First-principles data

When SrTiO3 (isometric, Pm-3m) is measured, the density is 5.13 g/cm³ (single crystal). When SrTiO3 (Amm2, orthorhombic) is calculated with DFT (PBEsol), the lattice constant a is 3.893 Å, the b-axis length is 5.513 Å, the lattice parameter c is 5.517 Å, the volumetric mass density is 5.145 g/cm^3, the average nearest-neighbor distance ⟨dNN⟩ is 2.073 Å and the shortest bond length from Ti to its first coordination sphere is 1.906 Å. When Mg3Hg3Se5S (Cm) (+0.5% biaxial strain in the (001) plane) is calculated with HSE06@PBE, the calculated bandgap is 1.10 eV.